First-principles data

* rhombohedral boron carbide, Al substitutional on C, site at 0 0 0, multiplicity 3, Wyckoff letter a: r2SCAN with HSE06 band edges no. of unpaired electrons for defect charge +1 0.00, no. of unpaired electrons for defect charge 0 1, no. of unpaired electrons for defect charge -1 0.00
* CsSH (cesium hydrosulfide) (space group I4/m), (110) surface plane, half a layer of Cs<sub>2</sub>S<sub>2</sub> termination above H: r2SCAN+rVV10 shift of the outer Cs atoms toward the vacuum, relative to the slab midplane -0.11 Å, shift of the outer S atoms toward the vacuum, relative to the slab midplane -0.11 Å
* ferroelectric orthorhombic hafnium oxide, complex of a Ta substitutional on Hf and an Al substitutional on Hf: r²SCAN (remark: some electrons of Al_Hf–Ta_Hf(-3) may be the host's own) complex binding energy (Al<sub>Hf</sub> (q = -1) + Ta<sub>Hf</sub> (q = -2) ⇌ (Al<sub>Hf</sub>–Ta<sub>Hf</sub>) (q = -3), isolated defects minus complex) -0.05 eV
* wurtzite zinc oxide (space group P6<sub>3</sub>mc), complex of a Si substitutional on Zn and a Cu substitutional on Zn: r²SCAN complex binding energy (Cu<sub>Zn</sub> (q = 0) + Si<sub>Zn</sub> (q = +2) ⇌ (Cu<sub>Zn</sub>–Si<sub>Zn</sub>) (q = +2), isolated defects minus complex) 0.29 eV
* InGa7N8 (space group Cm), In vacancy, in equilibrium with the phases into which the crystal would decompose: r2SCAN with HSE06 band edges energy of defect formation with the Fermi level at the gap centre 5.61 eV
* Ba<sub>3</sub>Sb<sub>4</sub> (space group Fdd2), (130) surface plane, 0.5 Ba (out of 3 Ba) termination above half a layer of Sb, half a layer of Sb and Sb, from the bulk band edges: r2SCAN+rVV10 VBM depth below vacuum 3.77 eV
* LaC<sub>6</sub>N<sub>9</sub> (lanthanum dicyanamide) (space group Cmcm), neutral N vacancy defect, at (0, 0.34, 0.01), Wyckoff 8f, μ_N at the N-rich limit: r²SCAN ΔE<sub>f</sub> 1.92 eV
* C<sub>8</sub>H<sub>8</sub>Cu<sub>2</sub>N<sub>8</sub> (space group P2<sub>1</sub>/c), (011) surface plane, Cu (out of Cu<sub>2</sub>C<sub>2</sub>N) termination above C, N, N<sub>2</sub>H, H, CuC<sub>2</sub>N (out of Cu<sub>2</sub>C<sub>2</sub>N) and N, from the bulk band edges: HSE06 VBM depth below vacuum 5.94 eV
* MgS (magnesium sulfide) (space group R3m), (01-12) surface plane, half a layer of S termination above Mg, S and Mg, from the bulk band edges: HSE06 conduction band minimum below the vacuum level 2.59 eV
* YPt<sub>2</sub>Sn (space group P6<sub>3</sub>/mmc), (11-20) surface plane, YPt<sub>2</sub>Sn termination above YPt<sub>2</sub>Sn: r²SCAN shift of the outer Sn atoms toward the vacuum, relative to the slab midplane 0.10 Å, shift of the outer Y atoms toward the vacuum, relative to the slab midplane -0.10 Å, shift of the outer Pt atoms toward the vacuum, relative to the slab midplane -0.16 Å
* La<sub>3</sub>CuSiS<sub>7</sub> (space group P6<sub>3</sub>), (11-20) surface plane, half a layer of Cu<sub>2</sub>Si<sub>2</sub>S<sub>2</sub> termination above 2 S: r²SCAN shift of the outer Cu atoms toward the vacuum, relative to the slab midplane -0.33 Å, shift of the outer Si atoms toward the vacuum, relative to the slab midplane -0.70 Å, shift of the outer S atoms toward the vacuum, relative to the slab midplane -0.09 Å
* alpha-copper gallium oxide, (01-15) surface plane, half a layer of Cu termination above O, from the bulk band edges: HSE06 VBM depth below vacuum 5.35 eV
* bixbyite indium oxide (space group Ia-3), Ga<sub>i</sub> diffusion, triply positive: r²SCAN E<sub>m</sub> (3D) 1.01 eV
* Tl<sub>2</sub>AlF<sub>5</sub> (space group Cmcm), (010) surface plane, half a layer of Tl termination above F, from the bulk band edges: r²SCAN conduction band minimum below the vacuum level 2.20 eV
* Sc<sub>2</sub>SeS<sub>2</sub> (space group Immm), Se vacancy defect: r2SCAN with HSE06 band edges (remark: further charges may be stable) (+/2+) defect level above the top of the valence band 1.90 eV, (+/2+) defect level below the bottom of the conduction band 0.23 eV
* IrS<sub>2</sub> (iridium disulfide) (space group Pnma), N substitutional on S, Wyck. 4c, x/a = 0.26, y/b = 0.25, z/c = 0.68: HSE06 (-/0) defect level above the top of the valence band 0.05 eV, (-/0) defect level below the bottom of the conduction band 1.08 eV
* CsLiHgS<sub>2</sub> (space group Cmme), Li antisite on the Hg site: r2SCAN+rVV10 with HSE06 band edges no. of unpaired electrons for defect charge +1 0.00, no. of unpaired electrons for defect charge 0 1, no. of unpaired electrons for defect charge -1 0.00
* BaGa(BO<sub>3</sub>)F<sub>2</sub> (space group P6<sub>3</sub>/m), Ba vacancy defect, Δμ at the growth limit of lowest defect ΔH<sub>f</sub>: r2SCAN with HSE06 band edges energy of defect formation with the Fermi level at the gap centre 1.09 eV
* Ca<sub>3</sub>InP<sub>3</sub> (space group Pnma), neutral Ca vacancy defect, 4c position, (x, y, z) = (0.27, 0.25, 0.29), calcium-rich environment: r²SCAN defect formation energy (no ionic relaxation) 4.99 eV, change in net magnetic moment 0.0 Bohr magnetons
* wurtzite aluminum nitride, complex of H at an interstitial site and a Mg substitutional on Al: HSE06 (remark: shallow levels aren't counted) highest stable charge state 1 e, lowest stable q -2 e
* 2H-MoS2 (space group P63/mmc), Hf on Mo's site, in the growth that favours it most: r2SCAN+rVV10 with HSE06 band edges energy of formation for net charge +1 with the electron chemical potential at the VBM 2.50 eV, energy of formation for net charge 0 with the electron chemical potential at the VBM 1.67 eV, energy of formation for net charge -1 with the electron chemical potential at the VBM 2.02 eV, energy of formation for net charge -2 with the electron chemical potential at the VBM 2.80 eV
* SrSi6N8 (space group Imm2), N vacancy, site 4c at 0.21 0 0.56: r2SCAN with HSE06 band edges (remark: further charges may be stable) (+/2+) defect level above the top of the valence band 0.24 eV, (+/2+) defect level below the bottom of the conduction band 4.21 eV, (0/+) defect level above the top of the valence band 3.42 eV, (0/+) defect level below the bottom of the conduction band 1.04 eV, (-/0) defect level above the top of the valence band 3.79 eV, (-/0) defect level below the bottom of the conduction band 0.67 eV
* CdGa<sub>4</sub>As<sub>4</sub>Se (space group R3m), (01-120) surface plane, CdGa<sub>4</sub>As<sub>4</sub>Se termination above CdGa<sub>4</sub>As<sub>4</sub>Se, from the bulk band edges: r²SCAN VBM depth below vacuum 5.25 eV
* Ba3Mg7In4 (space group C2/m), (001) surface, ending in half a plane of Mg over Mg and Mg: r²SCAN shift of the outer Mg atoms toward the vacuum, relative to the slab midplane -0.24 Å
* CrThS<sub>3</sub> (space group Pnma), (100) surface plane, 2 S termination above Th and S: r²SCAN calculated band gap at the surface 0.49 eV
* SrAu2In2 (space group Pnma), neutral Sr vacancy, Sr-rich: r²SCAN ΔE<sub>f</sub> 3.23 eV
* Fe<sub>3</sub>AlSi<sub>2</sub> (space group P4/mmm), (100) surface plane, half a layer of Fe termination above AlSi<sub>2</sub>: r²SCAN specific surface energy 3.42 J/m²
* Al<sub>2</sub>TiO<sub>5</sub> (aluminum titanate) (space group Cmc2<sub>1</sub>), (010) surface plane, O termination above O and Ti: r²SCAN shift of the outer O atoms toward the vacuum, relative to the slab midplane -0.61 Å
* InTe (indium monotelluride) (space group Fm-3m): r2SCAN+rVV10 shortest In–Te distance 3.10 Å
* Ca<sub>2</sub>(Se<sub>2</sub>O<sub>5</sub>)(SeO<sub>3</sub>) (space group P-1), S substitutional on O, atomic position 2i: 0.25, 0.07, 0.96: HSE06 (2+/4+) defect level above the top of the valence band 1.06 eV, (2+/4+) defect level below the bottom of the conduction band 3.86 eV, (0/2+) defect level above the top of the valence band 1.48 eV, (0/2+) defect level below the bottom of the conduction band 3.44 eV
* CuP<sub>2</sub>Se (space group Pbca), P vacancy defect, Wyck. 8c, x/a = 0.2, y/b = 0.52, z/c = 1.0: r2SCAN+rVV10 with HSE06 band edges (remark: further charges may be stable) (2-/-) defect level above the top of the valence band 1.19 eV, (2-/-) defect level below the bottom of the conduction band 0.27 eV
* ilmenite-type manganese metagermanate, (0001) surface plane, Mn termination above 3 O, from the bulk band edges: r2SCAN+U VBM depth below vacuum 4.46 eV